Computed values

LiSi (I41/a), (110) face
functional: r2SCAN
surface energy: 0.80 J/m²

Y2FeCrO6 (P21/c), (21-1) face
functional: r2SCAN+U
surface energy: 1.50 J/m²

Ag2In2TeSe3 (C2), (20-1) face
functional: r2SCAN+rVV10
surface energy: 0.43 J/m²

Nd2CuIn3 (P3m1), (10-12) face
functional: r2SCAN
surface energy: 0.98 J/m²

LiYI4 (P2/c), (11-1) face
functional: r2SCAN
surface energy: 0.14 J/m²

clinopyroxene CaZnGe2O6 (C2/c), (11-1) surface
functional: r2SCAN
surface energy: 0.99 J/m²

HgCdO2 (R-3m), (11-20) face
functional: r2SCAN
surface energy: 0.57 J/m²

Ba8W7N24Te (P1), (11-1) face
functional: r2SCAN
remark: may be polar
surface energy: 0.78 J/m²